First-principles data

Calculations on ZrGeO4 [Cmmm] with r2SCAN meta-GGA yield a formation energy per atom of -2.71 eV atom⁻¹.
Calculations on B7N3P3As [Imm2] (+2.4% uniaxial strain along [001]) with GFN1-xTB (tight binding) yield a strain energy of 5.958 meV per atom and a longitudinal stress in uniaxial tension (+) or compression (−) of 8.541 GPa.
Calculations on monoclinic TaNb4 [C2/m] with MACE-MPA-0 (machine-learned potential) yield a formation energy per atom of 0.00 eV atom⁻¹.
With HSE06 hybrid DFT, we obtain for orthorhombic Li3NpS4 [Fmmm] (remark: doubtful) a computed VBM–CBM gap of 0.81 eV.
Calculations on tetragonal Au5Zn3 [P4/mmm] (P = 20 GPa) with HSE06 hybrid DFT yield a computed VBM–CBM gap of 0.00 eV.
Calculations on orthorhombic Zn6SSe2Te3 [Amm2] with M06-SX yield a computed VBM–CBM gap of 1.95 eV.
With PET-OMat-S (machine-learned potential), we obtain for Zr5In2N3 [R-3m] a formation energy per atom of -1.25 eV atom⁻¹.
Calculations on tetragonal Fe2Co3Pt2Ni [I-4m2] with PET-OMat-S (machine-learned potential) yield a formation energy per atom of -0.12 eV atom⁻¹.
With HSE06 hybrid DFT, we obtain for monoclinic Cs2PbZn2S4 [C2/m] (under biaxial strain of +1.6% in the (001) plane, other dimensions fixed) a computed VBM–CBM gap of 2.33 eV.
With DFT (PBEsol), we obtain for Sr2AlNbO6 [Fm-3m] a bulk modulus B0 of 181 GPa.
Calculations on tetragonal CSe2 [P4_2/mnm] with vdW-DF-cx (remark: doubtful) yield a CBM effective mass of 1.13 m0.
Calculations on tetragonal Sc5PtAu4 [P4/mmm] with AM05 (remark: doubtful: it includes the strain energy of another functional's geometry) yield a formation energy per atom of -0.89 eV atom⁻¹.
Calculations on tetragonal Fe5Sn4Si [P4/mmm] with DFT (PBEsol) yield an electronic DOS in a window of about ±0.2 eV centered on the Fermi energy of 0.586 states/eV per atom, a spin polarization around the Fermi energy of 16.70 % and a maximum atom-resolved spin moment of 0.209 μB.
Calculations on orthorhombic NbWRuNi5 [Pmm2] with SG4 yield a computed VBM–CBM gap of 0.00 eV.
Calculations on cubic Rh7Co [Fm-3m] with r2SCAN meta-GGA (remark: not the ground state; doubtful) yield a formation energy per atom of 0.01 eV atom⁻¹.
With DFT (PBEsol), we obtain for orthorhombic TiCu3Al [Cmcm] a formation energy per atom of -0.25 eV atom⁻¹.